Simulation summary

PET-MAD-S 1.6 (machine-learned potential) run on zinc-blende HfC finished: bulk modulus B = 148 GPa [expt.: HfC (Fm-3m): bulk modulus = 241 GPa (298 K)]
SevenNet-0 (machine-learned potential) run on WSn2 (space group P6422) finished: ΔE_f = 0.65 eV/atom
GGA-PBE run on Ta2O5 (space group Pmmn, orthorhombic) finished: effective mass of electrons = 0.41 m_0
GGA-PBEsol run on WRu (space group P4/mmm) finished: Debye temperature from elastic wave velocities = 408.1 K